Simulation summary

| Crystal | Symmetry | System | Theory | Remark | Result | experiment |
|---|---|---|---|---|---|---|
| orthorhombic In2SSe | Pmn21 | - | DFT (r2SCAN) | - | theoretical direct gap Eg,dir 1.909 eV | - |
| orthorhombic Cd2HgSSe2 | Cmc21 | - | TASK | - | direction-averaged hole mass mh (harmonic mean) 0.359 m₀ | - |
| Li9NSe3 | Pm-3m | on the lattice of Li9NS3 | hybrid DFT (HSE06) | - | theoretical direct gap Eg,dir 3.176 eV | - |
| tetragonal CdHg3Te4 | I-42m | +6.75% [001]/[110] shear strain | DFT (r2SCAN) | - | mean distance to the closest neighbouring atom 2.832 angstrom; shortest Cd–neighbor distance in the first coordination shell 2.824 angstrom; largest Cd–ligand distance in the first coordination shell 2.862 angstrom | - |
| tetragonal In2Rh | P4/mmm | lattice parameters set to CoIn2 values | BEEF-vdW | - | frequency of the lowest Γ-point optical mode (negative values denote imaginary frequencies) 93.59 cm-1 | - |
| tetragonal GaIr2Zn | P4/mmm | - | rev-vdW-DF2 | - | E_form -0.3 eV per atom | - |
| monoclinic Al2GeO8Sc2 | C2/m | - | DFT (r2SCAN) | doubtful: the cell and its end members may not have kept one structure | energy relative to the composition-weighted average of Al4GeO8 and Sc4GeO8 in their C2/m forms 71.89 meV/atom | - |
| orthorhombic Al2CuIrW2 | F222 | - | PET-OMAD-S (machine-learned potential) | - | B0 216 GPa | - |
| SiC | P3m1 | +3% uniaxial strain along [11-20] | AM05 | - | theoretical band gap 1.3 eV | unstrained SiC (phase not stated): band gap 3.0 eV (indirect, at low temperature) |
| ZrTiCuIn | P4mm | - | PBEsol+DMFT | - | theoretical band gap 0.0 eV | - |
| cubic AsNa2Rb | Fm-3m | - | AM05 | - | frequency of the lowest Γ-point optical mode (negative values denote imaginary frequencies) 76.46 cm-1 | - |
| AgCu | P63/mmc | on the lattice of SnCu | SCAN | - | average DOS within approximately ±0.2 eV of the Fermi level 0.283 states/eV per atom; average electron speed at the Fermi level 8.601 10⁵ m/s | - |
| rhombohedral Pb3SSnTe3 | R3m | - | DFT-LDA | - | atomic volume 30 Å³/atom | - |
| tetragonal La2MgN2 | I4/mmm | - | DFT (r2SCAN) | - | phonon-limited basal-plane resistivity at 300 K 132.7 μΩ-cm; c-axis resistivity due to electron-phonon scattering at 300 K 58.66 μΩ-cm; dimensionless electron–phonon coupling λel-ph 0.848; electronic mean free path at T = 300 K 3.356 nm | - |
| rhombohedral AlInNSb | R3m | - | DFT (r2SCAN) | without LO-TO splitting | highest phonon wavenumber at q = 0 (without LO–TO splitting) 586 cm-1 | - |
| InGa3As4 | Pmm2 | - | GFN1-xTB (tight binding) | - | frequency of the lowest Γ-point optical mode (negative values denote imaginary frequencies) 37.55 cm-1 | - |